DFT results

At the rigid-ion Morse (force field) level, MgZn3O4 (I-42m) (-1.5% biaxial strain in the (100) plane) shows a frequency of the lowest Γ-point optical mode (negative values denote imaginary frequencies) of 171.0 1/cm. According to r²SCAN, Hf4ZrW3C8 (No. 8) (+2.4% equibiaxial strain in (001), other strain components zero) has an average DOS within approximately ±0.4 eV of the Fermi level of 0.256 states/eV per atom. At the r²SCAN level, RuSi2 (Fm-3m) shows an average DOS within approximately ±0.2 eV of the Fermi level of 0.695 states/eV per atom. At the optB88-vdW level, Pb2WMoO8 (No. 82) (+3% equibiaxial strain in (100), other strain components zero) (remark: doubtful) shows an average electron effective mass of 1.14 m₀. According to PET-MAD-S 1.6 (machine-learned potential), Cu2InGaSe4 (No. 82) (-2% isotropic strain within the (001) plane) has an average volume per atom of 22.9 Å³/atom. According to PBE+D3(BJ), Bi2Sb2S3Se3 (R3m) (+1.5% uniaxial strain along [1-100], other dimensions held) has a mean nearest-neighbour distance of 2.788 Å, a shortest S–neighbor distance in the first coordination shell of 2.683 Å and a maximum first-shell S–neighbour separation r_max of 2.747 Å. According to PET-OMat-S (machine-learned potential), MnZr2Al (No. 225) (remark: without LO-TO splitting) has a highest Γ-point phonon frequency of 307 1/cm. According to PBEsol, PdSn4 (No. 68) has an average DOS within approximately ±0.2 eV of the Fermi level of 0.330 states/eV per atom. According to r²SCAN, NaCrW2O8 (P2/c) has a magnetization M of 0.00 Bohr magnetons per atom. According to PBEsol, PbHgSeTe (No. 156) has a calculated bandgap of 0.00 eV. At the PBE level, MgCd3Zn2S6 (No. 156) (-1.5% axial strain in the [1-100] direction) shows an a-axis lattice constant of 3.999 Å, a unit-cell parameter c of 20.00 Å, a density of 4.061 g/cm^3, a mean nearest-neighbour distance of 2.447 Å, a shortest Mg–neighbor distance in the first coordination shell of 2.455 Å and a maximum first-shell Mg–neighbour separation r_max of 2.460 Å. At the PBEsol+D3(BJ) level, Zn4Se3Te (No. 8) (remark: doubtful: it includes the strain energy of another functional's geometry) shows a formation energy from the elements of -0.51 eV per atom. At the PBE level, K2NaScF6 (No. 123) (+0.8% isotropic strain within the (110) plane) shows a strain along the (110) plane normal of -0.416 %. According to GFN1-xTB (tight binding), B2NP (P-6m2) (remark: doubtful: it relaxed to a cell whose proportions differ from the given one's by over 8%; without LO-TO splitting) has a highest Γ-point phonon frequency of 1362 1/cm. At the PBEsol level, HfZrO4 (Pmmn) (+2% uniaxial strain along [010]) shows an energy difference ΔE with respect to the unstrained lattice of 3.360 meV/atom and a tension-positive uniaxial stress of 4.765 GPa. At the r²SCAN level, Sb2Fe2Ga2O9 (No. 55) shows a maximum spin magnetic moment on a single atom of 4.140 μ_B. According to WC, ZrHfN2 (No. 166) has a calculated bandgap of 0.00 eV. At the LDA level, Mg2Zn5O7 (R3m) (-0.5% biaxial strain in the (10-10) plane) shows a calculated minimum direct band gap of 0.911 eV. According to HSEsol, InAlO3 (No. 155) has a calculated bandgap of 4.14 eV. At the PBEsol+D3 level, In2BAlN4 (I-4) shows a calculated bandgap of 1.57 eV. At the GFN1-xTB (tight binding) level, GeSi9C2 (P3m1) (+2.25% biaxial strain in the (0001) plane) shows an average volume per atom of 19.3 Å³/atom. At the PBEsol level, Li2HfMoO6 (No. 146) (+0.8% isotropic strain within the (0001) plane) shows a strain along the (0001) plane normal of -0.180 %. At the SevenNet-0 (machine-learned potential) level, KPdF3 (No. 221) shows a G_VRH of 17.22 GPa, a Hill-averaged Young's modulus of 47.36 GPa, a C11 of 99.87 GPa, a C12 of 45.04 GPa, a C44 of 12.50 GPa and an isotropic Poisson ratio (VRH) of 0.375. At the MACE-MPA-0 (machine-learned potential) level, AlV (No. 187) shows an average volume per atom of 14.6 Å³/atom. In experiments on unstrained CsO3Cl (R3m), the density is 3.626 g/cm³ (293 K). According to PBE, CsO3Cl (Pmn21) (+1.5% biaxial strain in the (100) plane) has an a-axis lattice constant of 6.483 Å, a lattice parameter b of 4.780 Å, a unit-cell parameter c of 7.003 Å, a density of 3.311 g/cm^3, a mean nearest-neighbour distance of 1.869 Å and a shortest Cl–neighbor distance in the first coordination shell of 1.510 Å. At the EAM (force field) level, ZrNi3 (No. 221) (remark: without LO-TO splitting) shows a highest Γ-point phonon frequency of 307 1/cm. At the r²SCAN level, HfZrTi2W8 (No. 156) (+1.2% isotropic strain within the (0001) plane) shows an average DOS within approximately ±0.4 eV of the Fermi level of 0.505 states/eV per atom, an energy difference ΔE with respect to the unstrained lattice of 6.101 meV/atom and a mean in-plane normal stress in the tension-positive convention of 4.494 GPa. According to PBEsol, Ag3Bi3AuSb (No. 25) (at the lattice parameters of Ag3In3AuSb) has a mean nearest-neighbour distance of 2.885 Å and a first-shell ⟨d⟩ at the Bi site of 3.102 Å. According to MACE-MPA-0 (machine-learned potential), Hg2ZnTe3 (No. 44) (-1.5% axial strain in the [100] direction) has an energy difference ΔE with respect to the unstrained lattice of 1.058 meV/atom and a tension-positive uniaxial stress of -0.656 GPa. According to MACE-MPA-0 (machine-learned potential), ThHg2 (No. 194) (-2.4% isotropic strain within the (10-10) plane) has a frequency of the lowest Γ-point optical mode (negative values denote imaginary frequencies) of 43.35 1/cm. At the PET-MAD-S 1.6 (machine-learned potential) level, CsCl-type AgLa (Pm-3m) (+2% biaxial strain in the (001) plane) (remark: without LO-TO splitting) shows a highest Γ-point phonon frequency of 91 1/cm. According to r²SCAN, Pd2As (No. 36) (+1.5% isotropic strain within the (001) plane) has a maximum first-shell As–neighbour separation r_max of 3.017 Å and a strain along the (001) plane normal of -1.458 %.